Calculations on monoclinic ordered Bi$_{3}$Ga$_{0.875}$Al$_{0.125}$O$_{6}$ (space group Cm) with r²SCANh yield a computed band gap including spin-orbit coupling of 3.13 eV, a mass density of 8.41 g/cm3 and a decomposition energy (negative if stable) of 67 meV atom⁻¹.